First-principles data

1. Zr2Ga (space group P63/mmc, #194), neutral vacant zirconium site (14-fold site), 36 atoms/cell: r²SCAN mean outward shift of the defect site's first shell of neighbours -0.018 Å, largest shift of a host atom 0.274 Å
2. Ag7In6 (space group R-3m, #166), neutral vacant silver site (6-fold site), 26 atoms/cell: r²SCAN mean outward shift of the defect site's first shell of neighbours -0.205 Å, largest shift of a host atom 0.244 Å
3. Nb2Te (space group P4/nmm, #129), neutral vacant niobium site (13-fold site), 24 atoms/cell: r²SCAN+D3(BJ) mean outward shift of the defect site's first shell of neighbours -0.021 Å, largest shift of a host atom 0.074 Å
4. Nb2VWC3 (space group R3m, #160), neutral vacant carbon site (site 3 of 3), 28 atoms/cell: r²SCAN mean outward shift of the defect site's first shell of neighbours 0.008 Å, largest shift of a host atom 0.069 Å